Crystal, Symmetry, Theory, Remark, net spin moment [μB per atom]
Ba3GaS4Cl, Pnma, r²SCAN+rVV10, -, 0.00
Na2FeF6, P4_2/mnm, r²SCAN+U, the magnetic order is undecided, 0.44
V3Al, Pm-3n, PBE, -, 0.23
Li2TiTeO6, Pnn2, PBE, -, 0.00
Mg2Cu2BeSi, Cmcm, r2SCAN, -, 0.00
TaSbO3, F-43m, r²SCAN+D4, -, 0.00
Cs2ZrF6, Pnnm, r2SCAN, -, 0.00
LiAg8Ti4Cl24, C2/m, r²SCAN+U+rVV10, the magnetic order is undecided, 0.03
NiCu3N, Pm-3m, PBEsol, -, 0.00
CsRbLu2O4, P2/c, HSE06, -, 0.00
MoIrSi, Pnma, PBE, -, 0.00
PbPS3, P2_1/c, PBE, -, 0.00
Th6PbSnC2, Fm-3m, r2SCAN, -, 0.00
LiSrNbO4, I-4, r2SCAN, -, 0.00
MgSnAsP, Pna2_1, r2SCAN, -, 0.00
RhIrB2, P-6m2, r2SCAN, -, 0.00